am-InGaZnO4, O atom (bonded to 3 In; 3.08 Å from the defect) at an O vacancy (charge 0; the missing O was bonded to 2 Ga and 1 Zn; nearest metals Ga at 1.4 Å, Ga at 1.5 Å, Zn at 2.8 Å, In at 2.9 Å and In at 3.4 Å) | r²SCAN (remark: not checked against measurements; a learned potential made the glass; includes a lasting rearrangement of the glass; with the core hole its sign may differ) | O 1s XPS binding energy shift (initial-state approximation) referenced to the mean of all O sites in the defect-free film -0.10 eV | initial-state O 1s core-level binding energy shift relative to the same atom in the defect-free structure 0.00 eV